formula, space group, case, theory, "κl,avg at room temperature (r²SCAN) [W/m-K]", smallest eigenvalue of the κL tensor at room temperature (r2SCAN-BTE) [W/m-K], "ratio of κL in the most conductive direction to that in the least conductive at room temperature (Boltzmann transport, r²SCAN)", average phonon linewidth-to-frequency ratio at room temperature from the Boltzmann transport equation with r2SCAN [%], wave-like tunneling fraction of the lattice thermal conductivity at room temperature from the Boltzmann transport equation with r2SCAN [%]
RaPo, Fm-3m, temperature: 300, Boltzmann equation in r2SCAN, 5.05, 5.05, 1.00, 1.14, 0.61
BeSiP2, C222, temperature: 300, Boltzmann equation in r2SCAN, 113.5, 109.07, 1.09, 0.23, 0.48
HgBeSe2, I-42d, temperature: 300, Boltzmann equation in r2SCAN, 1.5, 1.42, 1.09, 3.20, 8.37
ZrGeO4, I41/a, temperature: 300, Boltzmann equation in r2SCAN, 13.2, 9.53, 1.57, 1.10, 3.00